r2SCAN gives the (0001) surface of CaIr2O6 (P-31m) an ionisation energy of 5.9 eV. r2SCAN gives the (211) surface of Ca2Zn5Si (Amm2) a surface energy γ of 0.9 J/m2. r2SCAN gives Na2 O5 Si1 Zr1 (P21/c) an energy of the self-trapped hole level above the valence band maximum of 2.36 eV and a STH binding energy of 0.925 eV. r2SCAN predicts that the (11-1) surface plane of O32 Ru1 Sn7 W8 (C2) has a surface energy γ of 0.4 J/m2. the study of adsorption in HSE06+D4 (starting from r2SCAN's structures) gives the (130) surface of Hf3GaN (Cmcm) a hydrogen adsorption energy E_ads at the HSE06-D4 level of -1.50 eV. OFR2 predicts that Cu4 Ge1 (I4/m) has a volumetric mass density of 9.06 g/cm3 and a Fermi-level density of states of 0.26 per eV per atom. HSE06 gives Cd7 Cr1 Cs8 F48 In8 (P1) a calculated E_gap of 1.6 eV. r2SCAN+rVV10 gives As1 Nb1 O5 (P4/n) a ΔHf of -2.2 eV/atom. HSE06 predicts that Zn2Si2SbAs3 (C2) has a calculated direct band gap of 1.39 eV and a calculated band gap with SOC of 1.29 eV. r2SCAN predicts that Au4 Ga3 Sb3 (P3m1) has an atomic volume of 22 Å3/atom. r2SCAN gives a dilute Nb solute in Ta3AlC (Cmcm) a solution enthalpy ΔH_sol of niobium of -0.28 eV, a solution energy of Nb referenced to its chemical potential at saturation of 0.38 eV and a volume change per Nb solute atom of 0.1 Å³. r2SCAN predicts that Hf2 O7 Sm2 (Fd-3m) has a volumetric mass density of 8.62 g/cm3 and an E_compound − E_competing phases of -39 meV/atom. r2SCAN predicts that C2 Ga1 Nb5 (Immm) has an atomic volume of 15 Å3/atom. r2SCAN+rVV10 predicts that Ge1 O8 Zr3 (I-42m) has a volumetric mass density of 6.00 g/cm3, an E_compound − E_competing phases of 0 meV/atom and a cohesive energy (E_coh) of 7.04 eV/atom. r2SCAN+D4 gives Nb1 Ta2 Te6 (C2/m) a volumetric mass density of 8.31 g/cm3, an E_compound − E_competing phases of -5 meV/atom and a Fermi-level density of states of 0.37 per eV per atom. r2SCAN+rVV10 gives neutral V_Te in As1 Cd1 In1 Te1 (R3m) (μ_Te at the Te-rich limit) a defect formation energy of 2.2 eV.